| crystal | case | theory | internuclear distance of the Mn–F bond [Å] | length of the shortest Mn–OH₂ bond [Å] | longest Mn–OH2 bond length [Å] |
|---|---|---|---|---|---|
| [MnF(H2O)5]+ in aqueous media | octahedral, spin multiplicity 6 | B3LYP-D4/C-PCM with no outer waters | 1.987 | 2.253 | 2.258 |